YF3(010), reaction Y* + 3 F* + 3 Sn(acac)2(g) → Y vacancy + Y(acac)3(g) + 3 SnF(acac)(g) at a top Y atom (originally bonded to 8 F), 1.66 nm² cell by r2SCAN+rVV10 (remark: this method missed its lab check on which materials etch) => overall reaction energy per atom removed 4.50 eV
amorphous Al₂O₃ with 7.2×10¹⁴ OH/cm², reaction [C2H5S]* + MoO2Cl2 → Cl* + [C2H5S]MoO2Cl at a full inhibitor layer of ethanethiol (bound by EtSH + OH* → C2H5S* + H2O; 4.5 per nm²), less one molecule per cell,, in-plane cell area 1.11 nm² by rev-vdW-DF2//r2SCAN+rVV10 (remark: not checked against measurements; one patch of a glass that a learned potential made; the slab has a lower form) => transition-state energy (relative to the separated reactants) -0.47 eV, activation barrier (from the adsorbed state) 0.51 eV, reaction energy (from the separated reactants to the adsorbed products) -1.02 eV, reaction energy (from the separated reactants to the separated products) -0.31 eV
a single W adatom at a B step (with a triangular microfacet) of Rh(111) by PBEsol (remark: the adatom is metastable, as it's lower once it enters or rearranges the surface) => energy at the step's foot relative to the terrace -1.137 eV
ligand exchange [TaO(OH)₃(H₂O)₂] + HCO₃⁻ + H⁺ → [Ta(HCO₃)(OH)₄(H₂O)] + H₂O in water, ligand, in any protonation state: carbonate by ωB97M-V/C-PCM//B3LYP-D4 with no outer waters and a literature proton hydration energy (remark: not checked against measurements, and ωB97M-V/SMD's mean absolute error on binding constants is 8.1 log units) => log10 of the equilibrium constant at 25 °C 10.4
an isolated pair of neutral S and Nb atoms, lowest electronic state found, head-on collision, by centre-of-mass energy by scalar-relativistic r2SCAN (remark: not checked against measurements) => distance of closest approach (at 1 eV) 1.642 Å, distance of closest approach (at 3 eV) 1.592 Å, distance of closest approach (at 10 eV) 1.471 Å, distance of closest approach (at 30 eV) 1.285 Å, distance of closest approach (at 100 eV) 1.027 Å, distance of closest approach (at 300 eV) 0.783 Å
aqueous [Ni(CH4N2O)(H2O)5]²⁺, octahedral, triplet, ligand bound by 1 carbonyl O; ligand, in any protonation state: urea by B3LYP-D4/C-PCM with no outer waters => highest harmonic wavenumber 3824 cm-1
tin incorporated on the molybdenum sublattice at the [1-10]-axis (112) symmetric tilt grain boundary of C11b-phase MoSi₂, solute concentration per unit boundary area: 1.22 nm⁻² by r2SCAN (remark: not checked against measurements) => segregation energy from the same sort of site in bulk MoSi2 (negative if bound) (most stable site) -2.94 eV
Ir interstitial in hydrogenated amorphous silicon carbonitride (a-SiCN:H, 39 at.% H), q = -1, ensemble mean over amorphous models, lowest-energy site in each by r2SCAN (remark: the glass is a bond-switching model) => Bader charge of Ir -0.85 e, net spin moment 0 μB
Ge(100)-2×1:H, with a single H on every dimer atom, reaction PH3 → PH2* + H*, in-plane cell area 1.28 nm², pressure of the gas 10 Pa by transition-state theory on rev-vdW-DF2//r2SCAN+rVV10 (remark: this method missed its lab check on sticking probabilities; the product can fall back, so it assumes a further step that takes 1 s) => log10 of the net rate per site in s⁻¹, ignoring competing reactions (150 °C) -11.3, log10 of the net rate per site in s⁻¹, ignoring competing reactions (250 °C) -10.9, log10 of the net rate per site in s⁻¹, ignoring competing reactions (350 °C) -11.0, log10 of the net rate per site in s⁻¹, ignoring competing reactions (450 °C) -11.0
tantalum silicide TaSi₂ in P6₂22, randomly distributed Ta_Si substitutional defects, Si-site fraction 5%, overall site fraction 3.2/100 by PBEsol => density 9.58 g/cm³, volume change from the perfect crystal with as many sites (uncertain by 0.5 points or more) 1.5 %
a-Ga-Zn-O (cation ratio Ga:Zn = 1:5), Zn atom (bonded to 4 O; 2.51 Å from the defect) (the lower in shift of 2 such) at interstitial H (charge -1; as a hydroxyl; nearest metals Zn at 2.5 Å, Zn at 2.5 Å, Zn at 2.6 Å, Zn at 2.6 Å and Zn at 3.1 Å) by r2SCAN (remark: not checked against measurements; a learned potential made the glass; metals trap two of the electrons, and in HSE06 such forms are almost never as stable as charge +1; includes a lasting rearrangement of the glass; without the cell's charged background, about 0.2 eV higher per unit of positive charge; with the core hole its sign may differ) => initial-state Zn 1s binding-energy shift (relative to its element's mean in the defect-free film) -0.03 eV, initial-state Zn 1s binding-energy shift (relative to the same atom without the defect) 0.43 eV
otherwise pristine Si(001)-2×1 surface except for one Ge atom located just underneath the site, reaction H* + H* → H2(g) (recombinative desorption) at the two atoms of one dimer (Si-H and Si-H), in-plane supercell area 2.36 nm² by transition-state theory on RPBE//r2SCAN+rVV10 (remark: r2SCAN+rVV10 missed its lab check on barriers) => log10 of the rate constant of crossing the barrier in s⁻¹ (400 °C) -3.4, log10 of the rate constant of crossing the barrier in s⁻¹ (600 °C) 0.5, log10 of the rate constant of crossing the barrier in s⁻¹ (800 °C) 2.9, log10 of the rate constant of crossing the barrier in s⁻¹ (1000 °C) 4.6
the gas-phase dissociative electron attachment e⁻ + AlBr3(CO) → AlBr3⁻ + CO by ωB97M-V//ωB97X-D3(BJ) (remark: not checked against measurements) => thermochemical threshold energy at 0 K -1.01 eV
B-Ta₂O₅ in C2/c, N-for-O substitution, Wyckoff position 8f, coordinated by 2 Ta at 1.92 Å on average by DD-RSH-CAM (remark: this charge state isn't settled) => distance from the N atom to its nearest neighbour, O (charge +5) 1.19 Å, displacement of the N atom from the lattice site (charge +5) 1.82 Å, distance from the N atom to its nearest neighbour, Ta (charge -1) 1.81 Å, displacement of the N atom from the lattice site (charge -1) 0.09 Å
fluorite-type CoSi₂ by r2SCAN => lattice constant a 5.3155 Å; vs measured: a = 5.364 Å (cubic)
Cl at the Σ9 (114)[1-10] symmetric tilt grain boundary in fcc Cu, substituting for Cu, 0.92 solute atoms per nm² by PBEsol + Landauer transport (remark: the same calculation in r2SCAN missed its lab check on pure metals' clean boundaries; a lower structure may exist; may not be converged; the boundary changed form in its last relaxation) => specific resistance added to the clean boundary's 0.129 fΩ m², specific resistance 0.247 fΩ m², mean electron reflection probability 21.9 %, Landauer conductance per area 0.8864 ×10¹⁵ S/m²
gaseous RhF2Cl, name: chlorodifluororhodium by ωB97M-V//ωB97X-D3(BJ) (remark: a ground state's spin is unsure) => change in the anion's energy on relaxing from the neutral's geometry -0.42 eV
zinc-blende InP in F-43m, Zn interstitial by r2SCAN+rVV10 (remark: a lower state may be missing) => unpaired electrons (charge +2) 0.0, unpaired electrons (charge +1) 1
hydrogenated amorphous silicon carbonitride (SiCN:H) with 39% H (modelled as Si36N22C28H54), one Ne atom by r2SCAN on r2SCAN+rVV10 geometries (remark: not checked against measurements; the glass is a bond-switching model) => solution energy at the lowest site (from the free gas, negative if bound, median over 5 cells) -0.05 eV
fluorinated monoclinic HfO2(-111), with 18.3 F per nm², surface Hf atom (bonded to 3 O and 4 F, and to O of the adsorbate; 2.2 Å below the adsorbate-free surface's top heavy atom) beside intact adsorbed Mo(CO)6, coverage 0.76 per nm² by r2SCAN+rVV10 (remark: the surface is metastable, as it has a lower form; a bond of the surface opens) => shortest bond length Hf-O 1.95 Å, longest bond length Hf-O 2.26 Å, shortest bond length Hf-F 2.04 Å, longest bond length Hf-F 2.38 Å, bond length Hf-O (to the adsorbate) 2.44 Å
Zn on the Al site at the 180° domain boundary on the (21-30) plane in wurtzite AlN, kinked IDB*, kink spacing 2½ cells, migrating by kink motion, charge state -1, one defect per 82 Å² of wall by PBEsol on r2SCAN+rVV10 geometries (remark: not checked against measurements; uncorrected for its images' field, which can attract the wall) => barrier for the wall to step through the defect (easier direction) 0.855 eV, barrier for the wall to step through the defect (harder direction) 0.860 eV, highest overall climb for the wall to pass the defect (easier direction) 1.068 eV, highest overall climb for the wall to pass the defect (harder direction) 1.105 eV
Si in place of one Ru atom 0.7 Å below the Ru(10-10) surface by rev-vdW-DF2 (remark: this method missed its lab check on pure metals) => substitution energy (Si taken from solid Si, Ru returned to solid Ru) -1.51 eV, segregation energy (from the like site 4.6 Å deep, negative if this site is favored) -1.22 eV
reactant complex of the gas-phase oxidative addition Ru(CH3)Cp(CO) + HI → RuH(CH3)CpI(CO), multiplicity = 1 by r2SCAN-D4//ωB97X-D3(BJ) (remark: not checked against measurements) => enthalpy at 298 K relative to the separated reactants -74.0 kJ/mol
D019 Ni₃Sn by TASK (remark: not checked against measurements) => ballistic conductance per area (across the (0001) plane) 0.847 ×10¹⁵ S/m², ballistic conductance per area (across the (10-10) plane) 0.447 ×10¹⁵ S/m², ballistic conductance per area (across the (11-20) plane) 0.467 ×10¹⁵ S/m², ballistic conductance per area (across the (10-11) plane) 0.683 ×10¹⁵ S/m², ballistic conductance per area (mean over all planes) 0.599 ×10¹⁵ S/m²
reaction OH* → H* + O* on Sc/Si-terminated ScSi(010) (axes c < a < b) by optB88-vdW//rev-vdW-DF2 (remark: not checked against measurements; the program warned about an electronic state) => reaction energy (each species adsorbed separately) -0.24 eV
zinc-blende AlAs in F-43m, Sn on Al's site by DD-RSH-CAM (remark: a lower state may be missing; a charge may not be stable; a further charge may be stable; this method missed its lab check) => lowest stable charge -1 e
wet chemical oxidation of the Ga-As bond in GaAs (cluster model GaCl₂(H₂O)-AsH₂) by aqueous Br₂, 1 M etchant, +3 explicit H2O, multi-step oxidation by PBE0-D3(BJ)/SMD//B3LYP-D4 (remark: this method missed its lab check; the metal has fewer neighbors than in many solids, so may react far more easily than its film; the metal may hold too few waters; ωB97M-V's barriers on metals are below measured ones) => Gibbs energy barrier at 25 °C (largest rise from the reactants or any minimum reached first) 102.6 kJ/mol, log10 of the Eyring rate per bond in s⁻¹ (25 °C, 1 mol/L of etchant) -5.2
gas-phase dissociative ionization e⁻ + SnMe(NMe2)2 → SnMe(NMe2)⁺ + NMe2 + 2 e⁻ by r2SCAN-D4//ωB97X-D3(BJ) (remark: not checked against measurements) => thermochemical threshold energy at 0 K 8.35 eV
SiH3(NMe2) adsorbed on bare β-Si3N4(0001), coverage 0.67 per nm², reacted: split into SiC2H8N (on N and Si) and H (on Si), 1 Si-H bond opened by rev-vdW-DF2//r2SCAN+rVV10 (remark: not checked against measurements; the surface is metastable, as it has a lower form; other products may be lower) => reactive adsorption energy from the gas (negative if exothermic) -5.23 eV
amorphous indium gallium zinc oxide with an atomic ratio of In:Ga:Zn = 1:4:1, Ga atom (bonded to 5 O; to 4 O without the defect; 3.86 Å from the defect) at interstitial H (charge +1; as a hydroxyl; nearest metals Ga at 2.3 Å, Zn at 2.5 Å, Ga at 2.5 Å, Ga at 2.5 Å and Zn at 2.8 Å) by r2SCAN (remark: such values missed their lab check; a learned potential made the glass) => quadrupole coupling C_Q of ⁷¹Ga 10.5 MHz, field-gradient asymmetry η 0.63
TiN(100) (clean surface), reaction [C4H9S]* + ZrCl4 → Cl* + [C4H9S]ZrCl3* at a full inhibitor layer of butanethiol (bound by BuSH → C4H9S* + ½ H2; 5.6 per nm²), less one molecule per cell,, in-plane cell area 1.78 nm² by optB88-vdW//r2SCAN+rVV10 (remark: not checked against measurements; other bonds change too; the reference layer relaxed to a lower form) => reaction energy (from the separated reactants to the separated products) 0.97 eV
polar Pca2₁ phase of ZrO₂ with 6.25 cat.% Al and compensating vacancies on 1.56% of O sites, epitaxial constraint: polar phase (001), biaxial strain -2%, orientation of lowest energy for this phase, 1 SQS, Zr₃₀Al₂O₆₃ by PBEsol (remark: not checked against measurements) => energy relative to the polar Pca21 film -18.0 meV per formula unit